formula & case & method & remark & desorption energy of the etch product [eV] \\
\hline
ScF3 (100) facet at its site of sixfold coordination & reaction Sc(CO)2* + 3 F* → Sc vacancy + ScF3(CO)2(g) at a top Sc atom (originally bonded to 6 F), lateral cell area of 1.62 nm² & rev-vdW-DF2//r²SCAN+rVV10 & not checked against measurements; a state may be metastable; includes a rearrangement of the surface; the vacancy's form may be peculiar to r2SCAN+rVV10 & 2.90 \\
(10-14) surface of CoCl2 with one extra CoCl2 unit & reaction Co(Me2amd)* + Cl* → CoCl(Me2amd)(g) (Me2amd = N,N'-dimethylacetamidinate) at the added Co atom (originally bonded to 4 Cl), lateral cell area of 1.49 nm² & ωB97M-V//r²SCAN+rVV10 & not checked against measurements; another spin state is close in energy & 1.95 \\
MnCl2(10-14) & reaction Mn(NH2)2* → Mn vacancy + Mn(NH2)2(g) at a top Mn atom (originally bonded to 5 Cl), 1.58 nm² cell & HSE06-D3(BJ)//r²SCAN+rVV10 & not checked against measurements & 3.72 \\
beta-PbF2 (111) & reaction Pb(NH3)2* + 2 F* → Pb vacancy + PbF2(NH3)2(g) at a top Pb atom (originally bonded to 7 F), lateral cell area of 1.35 nm² & rev-vdW-DF2//r²SCAN+rVV10 & not checked against measurements; a state may be metastable; the vacancy's form may be peculiar to r2SCAN+rVV10 & 2.66 \\
CuCl (110) surface & reaction Cu(PEt3)* + Cl* → Cu vacancy + CuCl(PEt3)(g) at a top Cu atom (originally bonded to 3 Cl), lateral cell area of 1.60 nm² & r²SCAN+rVV10 & not checked against measurements; the whole slab distorted, so it may not be the real surface & 2.10 \\
clean (100) surface of NiO & reaction NiCl2(py)2* + 2 H* (on O) → Ni vacancy holding 2 H + NiCl2(py)2(g) (py = pyridine) at a top Ni atom (originally bonded to 5 O), lateral cell area of 1.38 nm² & HSE06-D3(BJ)//r²SCAN+rVV10 & not checked against measurements; a structure isn't fully relaxed; another spin state is close in energy & 2.55 \\
(01-12) surface of α-AlF3 at its hexacoordinate site & reaction Al(NMe3)2* + 3 F* → Al vacancy + AlF3(NMe3)2(g) at a top Al atom (originally bonded to 6 F), lateral cell area of 1.92 nm² & r²SCAN+rVV10 & not checked against measurements; a state may be metastable & 3.92 \\
(110)-oriented α-PdCl2 & reaction Pd(NMe3)2* + 2 Cl* → Pd vacancy + PdCl2(NMe3)2(g) at a top Pd atom (originally bonded to 4 Cl), lateral cell area of 1.55 nm² & r²SCAN+rVV10 & not checked against measurements; a state may be metastable & 2.58 \\
CaF2 (111) surface & reaction CaI2* → Ca vacancy + CaI2(g) at a top Ca atom (originally bonded to 7 F), lateral cell area of 1.52 nm² & RPBE//r²SCAN+rVV10 & not checked against measurements; a state may be metastable & 3.85 \\
non-crystalline ZrF4 & reaction Zr(TMEDA)* + 4 F* → Zr vacancy + ZrF4(TMEDA)(g) (TMEDA = tetramethylethylenediamine) at a top Zr atom (originally bonded to 6 F), lateral cell area of 1.39 nm² & HSE06-D3(BJ)//r²SCAN+rVV10 & not checked against measurements; one site of one small amorphous model & 3.24 \\
ZrO2(-111) (monoclinic, fluorinated surface, 18.0 F/nm²) & reaction ZrCl* + 3 F* → Zr vacancy + ZrF3Cl(g) at a top Zr atom (originally bonded to 6 F; already out on the surface, 6.4 Å from its lattice site), with surface reconstruction, 1.33 nm² surface cell & ωB97M-V//r²SCAN+rVV10 & not checked against measurements; the surface has many rebuilt forms, and lower ones may exist; the surface is metastable, as it has a lower form & 2.52 \\
MgF2 (110) surface & reaction Mg(Me2amd)* + F* → Mg vacancy + MgF(Me2amd)(g) (Me2amd = N,N'-dimethylacetamidinate) at a top Mg atom (originally bonded to 5 F), lateral cell area of 1.58 nm² & HSE06-D3(BJ)//r²SCAN+rVV10 & not checked against measurements & 5.53 \\
ZnF2 (110) surface & reaction Zn(N2H4)2* + 2 F* → Zn vacancy + ZnF2(N2H4)2(g) at a top Zn atom (originally bonded to 5 F), lateral cell area of 1.65 nm² & HSE06-D3(BJ)//r²SCAN+rVV10 & not checked against measurements; a state may be metastable & 4.31 \\
LiF (100) surface & reaction Li(N2H4)* + F* → Li vacancy + LiF(N2H4)(g) at a top Li atom (originally bonded to 5 F), lateral cell area of 1.18 nm² & rev-vdW-DF2//r²SCAN+rVV10 & not checked against measurements & 3.25 \\
GaF3 (01-12) facet at its site of sixfold coordination & reaction Ga(acac)3* → Ga vacancy + Ga(acac)3(g) at a top Ga atom (originally bonded to 6 F), lateral cell area of 2.01 nm² & rev-vdW-DF2//r²SCAN+rVV10 & not checked against measurements; a state may be metastable & 2.88 \\
Fe(110) carrying one adatom & reaction Fe(CH3COO)* → Fe(CH3COO)(g) at the added Fe atom (originally bonded to 4 Fe), lateral cell area of 1.44 nm² & r²SCAN+rVV10 & not checked against measurements; a state may be metastable & 4.88 \\
LaCl3 (10-10) surface & reaction La(dmae)3* → La vacancy + La(dmae)3(g) (dmae = 2-dimethylaminoethoxide) at a top La atom (originally bonded to 8 Cl), lateral cell area of 1.96 nm² & ωB97M-V//r²SCAN+rVV10 & not checked against measurements & 5.84 \\
HfF4 (100) surface & reaction Hf(CH3COO)4* → Hf vacancy + Hf(CH3COO)4(g) at a top Hf atom (originally bonded to 6 F), lateral cell area of 1.52 nm² & HSE06-D3(BJ)//r²SCAN+rVV10 & not checked against measurements; a state may be metastable & 4.18 \\
non-crystalline HfF4 & reaction Hf(NMe2)3* + F* → Hf vacancy + HfF(NMe2)3(g) at a top Hf atom (originally bonded to 6 F), lateral cell area of 1.39 nm² & HSE06-D3(BJ)//r²SCAN+rVV10 & not checked against measurements; a state may be metastable; one site of one small amorphous model & 3.04 \\
BaF2 (111) surface & reaction Ba(NMe2)2* → Ba vacancy + Ba(NMe2)2(g) at a top Ba atom (originally bonded to 7 F), lateral cell area of 1.48 nm² & rev-vdW-DF2//r²SCAN+rVV10 & not checked against measurements & 4.45 \\
fluorinated β-Ga2O3(010) with 11.6 F/nm² & reaction Ga(NH2)3* → Ga vacancy + Ga(NH2)3(g) at a top Ga atom (originally bonded to 3 F and 2 O), lateral cell area of 1.37 nm² & rev-vdW-DF2//r²SCAN+rVV10 & not checked against measurements; a state may be metastable; the surface is metastable, as it has a lower form & 5.51 \\
LaF3(0001) & reaction La(dmae)3* → La vacancy + La(dmae)3(g) (dmae = 2-dimethylaminoethoxide) at a top La atom (originally bonded to 9 F), 1.33 nm² cell & r²SCAN+rVV10 & not checked against measurements; a state may be metastable; crowded by its periodic images & 6.82 \\
amorphous SiO2 bearing 1.4 free OH groups per nm² & reaction Si(CH3COO)4* + 4 H* (on O) → Si vacancy holding 4 H + Si(CH3COO)4(g) at a top Si atom (originally bonded to 4 O), lateral cell area of 1.45 nm² & ωB97M-V//r²SCAN+rVV10 & not checked against measurements; a state may be metastable; another Si also takes a fifth neighbour, which the equation doesn't show; one patch of a glass that a learned potential made; the site is in a strained three-membered ring; the surface is metastable, as it has a lower form & 2.27 \\